DFT results

ordered Cd0.5Zn0.5In2O4 [R3m, No. 160] by HSE06 -> computed smallest direct gap 2.065 eV
Cu2HgSiSeTe3 [Cm, No. 8], -3.6% uniaxial deformation along [100] by PBEsol (remark: doubtful: the gap is so narrow that the bands may be crossed or inverted) -> computed smallest direct gap 0.107 eV
NaLi2Ta3O6 [Cm, No. 8] by PBEsol -> computed smallest direct gap 1.978 eV
Ba2CaSb2 [P-3m1], on the lattice of Ba2SrSb2 by PBEsol -> computed smallest direct gap 0.366 eV
SrGeSe2 [Cm] by r2SCAN-L -> computed smallest direct gap 1.520 eV
BeZnSeTe [Pmm2, No. 25], +3.6% axial strain along [001] at fixed cross-section by PBEsol -> computed smallest direct gap 1.317 eV
ordered In0.5Ga0.25Al0.25As [R3m, No. 160] by HSE06 -> computed smallest direct gap 0.786 eV
Ba2LaBiO6 [C2/m, No. 12], -4.5% uniaxial deformation along [010] by HSE12 -> computed smallest direct gap 4.518 eV, energy relative to the unstrained cell 15.62 meV/atom, uniaxial stress, positive in tension -6.668 GPa [experimental value: unstrained Ba2LaBiO6 (monoclinic double perovskite, C2/m): optical gap = 1.77 eV (powder, diffuse reflectance)]
SrSnP2O8 [C2/m, No. 12] by DD-RSH-CAM -> computed smallest direct gap 8.624 eV
Sc2Se3 [Immm], +1% uniaxial strain along [010] by revM06 -> computed smallest direct gap 3.846 eV [experimental value: unstrained Sc2Se3 (Fddd): band gap = 2.13 eV]
PdCl4 [I41md] by HSE03 (remark: doubtful) -> computed smallest direct gap 1.043 eV
In2Al5As6Sb [R3m, No. 160] by evGW0@r2SCAN (remark: doubtful) -> computed smallest direct gap 0.741 eV
Li2ZnPbO4 [I-42m] by WC -> computed smallest direct gap 0.927 eV
Cs2NaRhF6 [Fm-3m, No. 225] by PBE0 -> computed smallest direct gap 5.003 eV
NaAuI2 [P63/mmc] by rMGGAC -> computed smallest direct gap 3.628 eV
In2AlN3 [P-3m1, No. 164] by LDA -> computed smallest direct gap 1.181 eV